Simulation summary

Within r²SCAN+rVV10 with HSE06 band edges, a S-on-Bi antisite (SBi) in orthorhombic ordered Bi2Se1.5S1.5 (No. 26) (2b (0.5 0.21 0.65), allowed μ_i giving the lowest defect E_form) (remark: further charges may be stable) is found to have a ΔH_f (E_F = E_VBM + E_g/2) of 1.14 eV.
A H interstitial (H_i) in trigonal Ca2Bi2Se5 (No. 164) (at the defect's most favorable μ limit) was studied in r²SCAN+rVV10 with HSE06 band edges, where its ΔH_f (E_F = E_VBM + E_g/2) equals 1.29 eV.
Within r²SCAN with HSE06 band edges, a Be-on-Ge antisite (BeGe) in tetragonal BeGeN2 (No. 122) (Δμ from equilibrium with the host's decomposition products) is found to have a ΔH_f (E_F = E_VBM + E_g/2) of 1.90 eV.
A N dopant on a S site (NS) in cubic Ag3NbS4 (No. 215) (at the defect's most favorable μ limit) was studied in r²SCAN+rVV10 with HSE06 band edges (remark: further charges may be stable), where its ΔH_f (E_F = E_VBM + E_g/2) equals 3.07 eV.
An In-site vacancy (VIn) in monoclinic AgCdInS3 (No. 8) (at the defect's most favorable μ limit) was studied in r²SCAN+rVV10 with HSE06 band edges (remark: further charges may be stable), where its ΔH_f (E_F = E_VBM + E_g/2) equals 2.35 eV.
An In-site vacancy (VIn) in monoclinic InAl2P3 (No. 9) (at the defect's most favorable μ limit) was studied in r²SCAN with HSE06 band edges (remark: further charges may be stable), where its ΔH_f (E_F = E_VBM + E_g/2) equals 3.41 eV.
A Ge dopant on an As site (GeAs) in monoclinic LaAs2 (No. 14) (Wyckoff position 4e (0.28, 0.62, 0.45), at the chemical potential limit most favorable to the defect) was studied in r²SCAN+rVV10 with HSE06 band edges, where its ΔH_f (E_F = E_VBM + E_g/2) equals 0.91 eV.
Within r²SCAN with HSE06 band edges, a native O interstitial (O_i) in monoclinic Na2BeSiO4 (No. 14) (at the defect's most favorable μ limit) is found to have a ΔH_f (E_F = E_VBM + E_g/2) of 2.62 eV.
A H interstitial (H_i) in monoclinic LaCuS2 (No. 14) (at the defect's most favorable μ limit) was studied in r²SCAN with HSE06 band edges (remark: further charges may be stable), where its ΔH_f (E_F = E_VBM + E_g/2) equals 1.68 eV.
Hg vacancy in Ag2HgI4 (P-42m) (in equilibrium with the phases into which the crystal would decompose) was studied in r²SCAN+rVV10 with HSE06 band edges (remark: further charges may be stable), where its ΔH_f (E_F = E_VBM + E_g/2) equals 1.25 eV.
Within r²SCAN+rVV10 with HSE06 band edges, a Mg dopant on a Li site (MgLi) in tetragonal CsLiHgTe2 (No. 119) (at the defect's most favorable μ limit) is found to have a ΔH_f (E_F = E_VBM + E_g/2) of 0.02 eV.
A B-site vacancy (VB) in orthorhombic MgSi2B12 (No. 62) (growth environment most conducive to this defect, lattice site 4c (0.35, 0.25, 0.35)) was studied in r²SCAN with HSE06 band edges, where its ΔH_f (E_F = E_VBM + E_g/2) equals 3.37 eV.